Simulation summary

compound; symmetry; theory; remark; formation energy [eV atom⁻¹]
BeOsSi; I4mm, tetragonal; r²SCAN; -; -0.5
TaSn2S4Se2; Cm; r²SCAN+D3(BJ); doubtful: it includes the strain energy of another functional's geometry; -0.7
Y2Cu3AlGa; Cm; HSE06; -; -0.4
BiSbV2O8; I-4, tetragonal; HSE06; -; -1.9
CdHg3S2Se2; Amm2, orthorhombic; PET-MAD-S 1.6 (machine-learned potential); -; -0.4
Ti8In; I4/mmm, tetragonal; GGA-PBEsol; -; -0.1
Ta3W2Mo2; P-1, triclinic; PET-MAD-S 1.6 (machine-learned potential); -; -0.1
CaV2B6; Immm, orthorhombic; MACE-MPA-0 (machine-learned potential); -; -0.6